First-principles data

| formula | functional | remark | result | experiment |
|---|---|---|---|---|
| TiS2(0001) (P-3m1) covered by GeS(100) (Pnma) | r2SCAN+rVV10 with HSE06 band edges | - | valence band discontinuity ΔE_v (positive if higher in the film) 0.12 eV; conduction band discontinuity ΔE_c (positive if higher in the film) 1.20 eV | - |
| ScIn3/BeTe(110) Schottky junction | r2SCAN | - | energy per unit interface area 0.17 J/m2 | - |
| crystalline W3Hf/a-ZrO2 gate stack, interfacial oxygen 7 nm⁻² | r2SCAN | a learned potential made the glass; this method failed its lab check | gate electrode EWF 3.933 eV | - |
| crystalline NiPt/a-ZrO2 gate stack | r2SCAN | a learned potential made the glass | vacuum work function of the electrode cleaved from the insulator 5.112 eV; work of separation with slabs frozen at the interface geometry 1.431 J/m2 | - |
| SiC(111)A (F-43m) covered by GaN(111)B (F-43m), coincidence cell 4 | HSE06 | not checked against measurements | valence band discontinuity ΔE_v (positive if higher in the film) -1.43 eV; conduction band discontinuity ΔE_c (positive if higher in the film) -0.63 eV | the interface of SiC with GaN: valence band offset = 1.02 eV (in size, on 6H-SiC, type-II), conduction band offset = 0.62 eV (in size, on 6H-SiC, type-II) |
| amorphous Dy0.7Y0.3O1.5 on 3C-SiC | r2SCAN | a learned potential made the glass; this method failed its lab check | ρ (insulator) 7.115 g/cc; high-frequency dielectric constant of the insulator 3.775 | - |
| NbN/InP(100) Schottky junction | r2SCAN with HSE06 band edges | this method failed a lab check: a barrier's change between two contacts on one III–V crystal; this method failed a lab check: a barrier's change between two nitrides or other such compounds on Si or Ge | Schottky barrier height for electrons 0.39 eV; Schottky barrier height for holes 0.94 eV | - |
| interface between K(110) and Sc-terminated ScB2(0001) | r2SCAN+rVV10 | - | work of separation 0.86 J/m2; work of adhesion (capped at twice the metal surface energy) 0.26 J/m2; θ_c 0 deg; interfacial distance 3.54 Å | - |